Q: What does r²SCAN give for Nb_V^0 in NbVN2 (niobium vanadium nitride) (#25) (supercell of 32 atoms)?
A: The D(E) averaged from about 0.4 eV below to about 0.4 eV above E_F is 0.140 states/eV per atom.

Q: What does r²SCAN give for ordered RuGe0.5Si0.5(100) surface (#4) (thickness t = 14.4 Å) (remark: doubtful: it includes the strain energy of another functional's geometry)?
A: The specific surface energy is 1.94 J/m2.